Crystal & Symmetry & Case & Functional & Remark & Result \\
\hline
baddeleyite-type hafnia & - & defect pair of Ti substituting for Hf and Lu substituting for Hf (Ti$_\text{Hf}$–Lu$_\text{Hf}$), charge +2, spin 3/2, about C1 symmetry, nucleus: Ti with 7 O at 1.83 to 2.21 Å, part of the defect, 2.12 Å from the atom with the most spin & PBEsol on HSE06 geometries & - & spin density integrated over the atom's Voronoi cell -0.045 electrons \\
4H-silicon carbide & - & defect pair of S substituting for C and B substituting for C (S$_\text{C}$–B$_\text{C}$), 4H polytype, charge 0, spin 1/2, on the hexagonal site of C and the quasi-cubic site of C, about C1 symmetry, nucleus: Si with 3 C at 1.84 Å and 1 S at 2.28 Å, with the most spin & DD-PBE0 on HSE06 geometries & probably depends on the cell's size & spin density integrated over the atom's Voronoi cell 0.206 electrons \\
HZO (HfZrO$_4$) & Pc & defect pair of a vacancy on the O sublattice and Al substituting for Zr (V$_\text{O}$–Al$_\text{Zr}$), polar orthorhombic phase, Hf and Zr in alternate (001) planes, charge 0, spin 1/2, on the O site with 2 Hf and 2 Zr at a mean 2.19 Å, about C1 symmetry, nucleus: Zr with 6 O at 2.04 to 2.24 Å, with the most spin & HSE06 & - & spin density integrated over the atom's Voronoi cell 0.350 electrons; s contribution to the site's PAW-sphere spin magnetisation 0.031 electrons; PAW-sphere p spin population of the atom 0.006 electrons; d-orbital spin population in the atom's PAW sphere 0.165 electrons; f-projected spin magnetization within the atom's PAW sphere 0.001 electrons \\
gallium(III) phosphide (GaP) & - & defect pair of Cd substituting for Ga and Cd substituting for Ga (Cd$_\text{Ga}$–Cd$_\text{Ga}$), charge -1, spin 1/2, about C2v symmetry, nucleus: P with 3 Ga at 2.33 to 2.35 Å and 1 Cd at 2.53 Å, 3.92 Å from the atom with the most spin, mean of 2 alike & PBEsol on HSE06 geometries & - & spin density integrated over the atom's Voronoi cell 0.103 electrons \\